Q: What does r2SCAN meta-GGA give for WCo2Ni (space group P4/mmm)?
A: The formation energy from the elements is 0.12 eV/atom.

Task: estimate the PET-OMat-S (machine-learned potential) result for YAl5As5Se (space group No. 1).
Answer: lowest zone-center optical phonon frequency (negative if imaginary) 58.67 1/cm